TlAg2AsSe4 in I222 was studied in r2SCAN+rVV10, where its E_f equals -0.2 eV per atom.
CoPt3 in I4/mmm was studied in r2SCAN meta-GGA, where its E_f equals -0.1 eV per atom.